Calculated properties

When hexagonal V2Ag3Sb4 (space group P63/mmc, No. 194) is calculated with r²SCAN, the electron occupation of the 3d subshell per vanadium atom is 4.0, the barycentre of the filled part of the V 3d band referenced to the Fermi energy is -1.52 eV, the electron occupation of the 4d subshell per silver atom is 9.8, the barycentre of the filled part of the Ag 4d band referenced to the Fermi energy is -5.18 eV, the electron occupation of the 5s subshell per antimony atom is 1.7 and the barycentre of the filled part of the Sb 5s band referenced to the Fermi energy is -9.66 eV.
When orthorhombic TcAl6 (space group Cmcm, No. 63) is calculated with r²SCAN, the mean Tc Bader volume is 38.8 Å³ and the mean Al Bader volume is 12.1 Å³.
When monoclinic NpPu2As2N2 (space group C2/m, No. 12) is calculated with r²SCAN, the μ0M is 0.93 T and the spin polarization at EF is 100 %.
We ran r²SCAN on Sc2HfAs2 (space group P4/mbm) and found that its electron occupation of the 4p subshell per arsenic atom is 3.9 and its barycentre of the filled part of the As 4p band referenced to the Fermi energy is -3.82 eV.
We ran r²SCAN on La3Ni7Si4 (space group C2/m) and found that its bandwidth of hyperbolic dispersion is 0.00 eV and its average interband ε₂ between 800 and 2500 nm is 39.
When cubic Pd4SnSe8 (space group F-43m, No. 216) is calculated with r²SCAN, the compression modulus is 46 GPa.
When triclinic C26H24N2NiO2S4 (space group P-1, No. 2) is calculated with r2SCAN+rVV10 shifted to the HSE06 gap, the static index of refraction (electronic only) is 1.84, the optical permittivity ε_opt is 3.39, the real part of the complex refractive index at 589 nm is 1.89, the Δn(λ → ∞) is 0.325, the Δn at 589 nm is 0.371 and the constringence is 22.
We ran r2SCAN+rVV10 on orthorhombic Ba2ZnTeS5 (space group Cmc21, No. 36) and found that its closest Zn–S contact distance is 2.27 Å, its closest Te–S contact distance is 2.46 Å and its closest Ba–S contact distance is 3.04 Å.
We ran r²SCAN on monoclinic C4H12N6 (space group P21/c, No. 14) and found that its r2SCAN band gap before spin-orbit correction is 4.92 eV.
When orthorhombic LiTl2PuF6 (space group Pmmn, No. 59) is calculated with r2SCAN+U, the site-projected magnetic moment of Pu is 4.33 μB.
We ran r²SCAN on tetragonal SrIn5Ga (space group P4/mmm, No. 123) and found that its real part ε1 of the complex permittivity for 633 nm light is -20 and its ε″(633 nm) is 24.
We ran r²SCAN on monoclinic Sc6C2OS3 (space group C2/m, No. 12) and found that its electric field gradient Vzz at C is 0.09 ×10²¹ V/m², its quadrupole asymmetry parameter for carbon is 0.11, its electric field gradient Vzz at O is -0.30 ×10²¹ V/m², its quadrupole asymmetry parameter for oxygen is 0.20, its O quadrupolar coupling constant CQ (absolute value) is 0.187 MHz and its highest nuclear quadrupole resonance frequency of oxygen is 0.056 MHz.
We ran r²SCAN on tetragonal La3Pd12Sn (space group P4/mmm, No. 123) and found that its (ρλ)_max (worst transport axis) is 39.5 ×10⁻¹⁶ Ω m².
We ran r2SCAN with spin–orbit coupling on Rb2ICl (space group R-3m) and found that its valence-band spin-splitting energy is 0.00 meV, its valence-band spin-splitting constant is 0.00 eV Å, its conduction-band spin splitting is 0.00 meV and its coefficient α of the linear-in-k spin splitting in the conduction band is 0.00 eV Å.
When monoclinic Ba3Mg4Ag2 (space group C2/m, No. 12) is calculated with r²SCAN, the (ρλ)_max (worst transport axis) is 32.4 ×10⁻¹⁶ Ω m².
When Sc4Pt5Al (space group P4/mmm) is calculated with r²SCAN, the Sc 3d contribution to N(EF) in states per eV per Sc atom is 0.42, the Pt 5d contribution to N(EF) in states per eV per Pt atom is 0.21 and the Al 3p contribution to N(EF) in states per eV per Al atom is 0.30.